## diamond cubic Si, Cu at a substitutional site ($\mathrm{Cu_{Si}}$), charge -2, spin 1/2, about Cs symmetry, nucleus: Si with 1 Cu at 2.31 Å and 3 Si at 2.34 to 2.37 Å, with the most spin
r2SCAN on HSE06 geometries results
net spin on the atom (in its Voronoi cell): 0.214 electrons

## α-quartz SiO$_2$ (P3$_2$21), B at the Si position paired with Al at the Si position ($\mathrm{B_{Si}}$–$\mathrm{Al_{Si}}$), charge -1, spin 1/2, about C1 symmetry, nucleus: Si with 4 O at 1.59 to 1.63 Å, 3.24 Å from the atom with the most spin
DD-PBE0 on HSE06 geometries results
remark: HSE06, which gave the structure, may spread the hole too far
net spin on the atom (in its Voronoi cell): -0.001 electrons

## 4H-SiC, Si-site vacancy paired with a C antisite on the Si site ($\mathrm{V_{Si}}$–$\mathrm{C_{Si}}$), 4H polytype, charge -3, spin 1/2, on the hexagonal site of Si and the quasi-cubic site of Si, about Cs symmetry, nucleus: C with 1 C at 1.57 Å and 2 Si at 1.88 Å, with the most spin
r2SCAN on HSE06 geometries results
net spin on the atom (in its Voronoi cell): 0.730 electrons

## zircon-type HfSiO$_4$, N at the O position ($\mathrm{N_{O}}$), charge +3, spin 1, about C1 symmetry, nucleus: Hf with 8 O at 2.00 to 2.68 Å, 3.66 Å from the atom with the most spin
PBEsol on HSE06 geometries results
remark: this charge is never the stable one; a lower, rearranged state exists
net spin on the atom (in its Voronoi cell): 0.009 electrons